compound, space group, case, functional, result, experiment
Ga2AlN3, P3m1, +1.6% uniaxial strain along [0001], PBEsol, lowest optical-branch frequency at the BZ center (negative for an imaginary mode) 121.1 cm^-1; ⟨ε∞⟩ 5.456; n∞ (orientational average) 2.336; extraordinary minus ordinary refractive index 0.017, -
Ge3Hf3N8, R3, -, PET-OMAD-S (machine-learned potential), lowest optical-branch frequency at the BZ center (negative for an imaginary mode) 57.74 cm^-1, -
Mg4TiSiO8, F-43m, -, MACE-MPA-0 (machine-learned potential), lowest optical-branch frequency at the BZ center (negative for an imaginary mode) 174.3 cm^-1, -
BaLaNi2O6, P4/mmm, -, SevenNet-0 (machine-learned potential), lowest optical-branch frequency at the BZ center (negative for an imaginary mode) 52.67 cm^-1, -
VTaC2, P4/mmm, -, MACE-MPA-0 (machine-learned potential), lowest optical-branch frequency at the BZ center (negative for an imaginary mode) 160.2 cm^-1, -
Sb2SSeTe, R3m, "(0001) biaxial strain, ε = +0.75%", MACE-MPA-0+D3(BJ) (machine-learned potential), lowest optical-branch frequency at the BZ center (negative for an imaginary mode) 58.04 cm^-1, -
Ti4CrN5, I4/m, -, SevenNet-l3i5 (machine-learned potential), lowest optical-branch frequency at the BZ center (negative for an imaginary mode) 80.95 cm^-1, -
NbSe2, P6_3/mmc, -, PBE+D3(BJ), lowest optical-branch frequency at the BZ center (negative for an imaginary mode) 32.24 cm^-1, -
InAlSb2, I-42d, "(001) biaxial strain, ε = +3%", PBE+D4, lowest optical-branch frequency at the BZ center (negative for an imaginary mode) 42.36 cm^-1, -
AlNbO4, Pnc2, "(100) biaxial strain, ε = -1.5%", MACE-MPA-0 (machine-learned potential), lowest optical-branch frequency at the BZ center (negative for an imaginary mode) 135.7 cm^-1, -
sphalerite (ZnS), -, -1% [110] uniaxial strain, PBE, lowest optical-branch frequency at the BZ center (negative for an imaginary mode) 261.5 cm^-1; ⟨ε∞⟩ 5.921; n∞ (orientational average) 2.433, "unstrained ZnS (zincblende, F-43m): electronic permittivity = 5.07, refractive index = 2.37 (average index)"
K2PbZnAs2, P-6m2, -, PET-OMat-S (machine-learned potential), lowest optical-branch frequency at the BZ center (negative for an imaginary mode) -67.03 cm^-1, -
D022 TaAl3, -, -1% [001] uniaxial strain, vdW-DF-C09, lowest optical-branch frequency at the BZ center (negative for an imaginary mode) 164.0 cm^-1, -
Hg2GaAlO4, P-3m1, -, MACE-MPA-0 (machine-learned potential), lowest optical-branch frequency at the BZ center (negative for an imaginary mode) -93.43 cm^-1, -
SnPbGe2, P-4m2, -, MACE-MPA-0 (machine-learned potential), lowest optical-branch frequency at the BZ center (negative for an imaginary mode) 37.75 cm^-1, -
In6N5P, Cm, -, GFN1-xTB (tight binding), lowest optical-branch frequency at the BZ center (negative for an imaginary mode) 42.20 cm^-1, -
tetragonal PbTiO3, -, "(100) biaxial strain, ε = -1.5%", WC, lowest optical-branch frequency at the BZ center (negative for an imaginary mode) -76.25 cm^-1, -
CaHf2W2S6, P4/mmm, -, PET-OMAD-S (machine-learned potential), lowest optical-branch frequency at the BZ center (negative for an imaginary mode) -100.8 cm^-1, -
PbGe9, R3m, -, SevenNet-0 (machine-learned potential), lowest optical-branch frequency at the BZ center (negative for an imaginary mode) 20.32 cm^-1, -
Mg2SSe, P4/mmm, -1.5% [110] uniaxial strain, MACE-MPA-0 (machine-learned potential), lowest optical-branch frequency at the BZ center (negative for an imaginary mode) 87.20 cm^-1, -
NaLiC2, C2/c, -, PET-OMat-S (machine-learned potential), lowest optical-branch frequency at the BZ center (negative for an imaginary mode) 83.92 cm^-1, -
InGaAlP3, P3m1, -, LDA, lowest optical-branch frequency at the BZ center (negative for an imaginary mode) 59.97 cm^-1, -
Cu6CdCl8, Fm-3m, -, PET-MAD-S 1.6 (machine-learned potential), lowest optical-branch frequency at the BZ center (negative for an imaginary mode) -75.91 cm^-1, -
NaLuS2, R-3m, +3.6% shear strain between [1-100] and [11-20], PBEsol+D3, lowest optical-branch frequency at the BZ center (negative for an imaginary mode) 138.2 cm^-1, -
alpha′-Ag3In, -, at a pressure of 10 GPa, CHGNet 0.3.0 (machine-learned potential), lowest optical-branch frequency at the BZ center (negative for an imaginary mode) 103.7 cm^-1, -
CaZn5O6, P3m1, -, rigid-ion Morse (force field), lowest optical-branch frequency at the BZ center (negative for an imaginary mode) 26.13 cm^-1, -
Mg2AsBr, R3m, at a pressure of 8 GPa, PET-OMat-S (machine-learned potential), lowest optical-branch frequency at the BZ center (negative for an imaginary mode) 54.37 cm^-1, -
CoTiAl, I4mm, -, PBEsol, lowest optical-branch frequency at the BZ center (negative for an imaginary mode) 192.4 cm^-1, -
SnSSe, P6_3mc, "(0001) biaxial strain, ε = +0.8%", PBE+D3(BJ), lowest optical-branch frequency at the BZ center (negative for an imaginary mode) 27.21 cm^-1, -
K2Na2OI2, I4/mmm, -, SevenNet-l3i5 (machine-learned potential), lowest optical-branch frequency at the BZ center (negative for an imaginary mode) 11.90 cm^-1, -
PbSnSb2, R3m, -, PBE+D3(BJ), lowest optical-branch frequency at the BZ center (negative for an imaginary mode) 21.71 cm^-1, -
TiPBr, P-6m2, "(0001) biaxial strain, ε = +0.75%", rVV10, lowest optical-branch frequency at the BZ center (negative for an imaginary mode) 12.84 cm^-1, -